| crystal | space group | system | functional | a-axis lattice constant [Å] | lattice constant c [Å] | ρ$_{calc}$ [g/cc] | ⟨d$_{NN}$⟩ [Å] | shortest bond length from Pb to its first coordination sphere [Å] | maximum first-shell bond length around lead [Å] |
|---|---|---|---|---|---|---|---|---|---|
| LaPbO$_2$Br | I4mm | under biaxial strain of +1% in the (001) plane | r²SCAN | 4.143 | 13.11 | 6.761 | 2.575 | 2.387 | 2.387 |